Calculated properties

| Compound | Case | Method | Remark | (-1/0) acceptor level below the conduction band [eV] | Acceptor ionization energy (-1/0) [eV] |
|---|---|---|---|---|---|
| one N atom replacing one O atom in amorphous In-Ga oxide (In:Ga atomic ratio 1:1) | oxygen site, original nearest neighbors: Ga 1.83 Å, In 2.09 Å, In 2.10 Å | HSE06 (relaxed in HSE06) | a learned potential made the glass; not checked against measurements, and a related check on crystals missed; one site in one model | 0.44 | 2.11 |